Calculated properties

Formula & Space group & Functional & Result \\
\hline
LaMgIn4O8 & R3m & r2SCAN & states at the Fermi level per eV per atom of its element (La 5d) 0.033; states at the Fermi level per eV per atom of its element (La 4f) 0.026; states at the Fermi level per eV per atom of its element (In 5s) 0.13; states at the Fermi level per eV per atom of its element (In 5p) 0.052; states at the Fermi level per eV per atom of its element (O 2p) 0.060 \\
Ca4PtIn & C2/c & r2SCAN & states at the Fermi level per eV per atom of its element (Ca 3d) 0.46; states at the Fermi level per eV per atom of its element (Pt 5d) 0.086; states at the Fermi level per eV per atom of its element (In 5s) 0.023; states at the Fermi level per eV per atom of its element (In 5p) 0.77 \\
Sr2CeBiO6 & P21/c, no. 14 & r2SCAN & states at the Fermi level per eV per atom of its element (Sr 4d) 0.023; states at the Fermi level per eV per atom of its element (Ce 5d) 0.13; states at the Fermi level per eV per atom of its element (Ce 4f) 0.88; states at the Fermi level per eV per atom of its element (Bi 6s) 0.86; states at the Fermi level per eV per atom of its element (Bi 6p) 0.005; states at the Fermi level per eV per atom of its element (O 2p) 0.33 \\
NbPtGa2 & P4/mmm, no. 123 & r2SCAN & states at the Fermi level per eV per atom of its element (Nb 4d) 1.04; states at the Fermi level per eV per atom of its element (Pt 5d) 0.44; states at the Fermi level per eV per atom of its element (Ga 4s) 0.064; states at the Fermi level per eV per atom of its element (Ga 4p) 0.11 \\